Simulation summary

r2SCAN+rVV10 run on NiIrGeSi [Pmm2, #25] (remark: doubtful: it includes the strain energy of another functional's geometry) finished: formation energy from the elements = -0.35 eV atom⁻¹
r²SCAN run on Al2CO [P-6m2, #187] finished: formation energy from the elements = -1.43 eV atom⁻¹
LDA run on B2CTe [P3m1, #156] finished: formation energy from the elements = 0.83 eV atom⁻¹
revPBE+D3(BJ) run on Sr2Ag2AsPb [P-6m2, #187] (remark: doubtful: it includes the strain energy of another functional's geometry) finished: formation energy from the elements = -0.46 eV atom⁻¹
PBEsol run on SnSiO4 [Cmmm, #65] finished: formation energy from the elements = -2.15 eV atom⁻¹
PBE run on lead lanthanum niobium sulfide (Pb2LaNbS6) [Pmm2, #25] (remark: doubtful: it includes the strain energy of another functional's geometry) finished: formation energy from the elements = -0.87 eV atom⁻¹
PBEsol run on CaCu5-type LaCu5 [P6/mmm] finished: formation energy from the elements = -0.14 eV atom⁻¹; vs measured: formation enthalpy -75.7 kJ/mol (298 K)
r²SCAN run on Bi2Sb4Se6Te3 [C2/m, #12] (remark: doubtful: it includes the strain energy of another functional's geometry) finished: formation energy from the elements = -0.24 eV atom⁻¹
rev-vdW-DF2 run on NbMoWReS8 [Pmm2] finished: formation energy from the elements = -0.93 eV atom⁻¹
PET-OMAD-S (machine-learned potential) run on Sn4GeC3 [P-43m, #215] finished: formation energy from the elements = 0.76 eV atom⁻¹
PBE run on intermetallic Au2AlGa3 [Pn-3m, #224] finished: formation energy from the elements = -0.27 eV atom⁻¹
PBE run on RuFeBiMnO6 [R3, #146] (remark: not the ground state; doubtful: it includes the strain energy of another functional's geometry) finished: formation energy from the elements = -1.11 eV atom⁻¹
PET-OMat-S+D3(BJ) (machine-learned potential) run on calcium cadmium chloride (CaCdCl4) [C2/m, #12], two-dimensional crystal, layer number N = 1 finished: formation energy from the elements = -1.96 eV atom⁻¹
SevenNet-0 (machine-learned potential) run on PbCdSeTe [R3m] finished: formation energy from the elements = -0.46 eV atom⁻¹
PBEsol run on indium aluminum arsenide (In2AlAs3) [I-4m2, #119] (remark: doubtful: it includes the strain energy of another functional's geometry) finished: formation energy from the elements = -0.25 eV atom⁻¹
PBEsol run on ZrTaC2 [P4/mmm] finished: formation energy from the elements = -0.81 eV atom⁻¹
SevenNet-l3i5 (machine-learned potential) run on hafnium tantalum germanide (HfTa2Ge6) [C222, #21] finished: formation energy from the elements = -0.31 eV atom⁻¹
PBEsol run on cadmium zinc sulfide (CdZnS2) [R3m, #160] (remark: doubtful: it includes the strain energy of another functional's geometry) finished: formation energy from the elements = -0.68 eV atom⁻¹
PBE+D3 run on Al2PAs [R3m, #160] (remark: doubtful: it includes the strain energy of another functional's geometry) finished: formation energy from the elements = -0.57 eV atom⁻¹
SevenNet-l3i5+D3(BJ) (machine-learned potential) run on Mo3Se2S4 [P1, #1], two-dimensional crystal, layer number N = 1 finished: formation energy from the elements = -0.80 eV atom⁻¹
PBE run on HfTi2Co3Ge2Si [Pm] (remark: doubtful: it includes the strain energy of another functional's geometry) finished: formation energy from the elements = -0.60 eV atom⁻¹
PBE run on zinc cadmium telluride (Zn3CdTe4) [P-43m, #215] finished: formation energy from the elements = -0.45 eV atom⁻¹
revPBE run on scandium niobium oxide (ScNbO4) [Pc, #7] (remark: doubtful: it includes the strain energy of another functional's geometry) finished: formation energy from the elements = -2.88 eV atom⁻¹
LAK run on strontium hafnium zirconium oxide (Sr2HfZrO6) [P4/mbm, #127] (remark: doubtful: it includes the strain energy of another functional's geometry) finished: formation energy from the elements = -3.70 eV atom⁻¹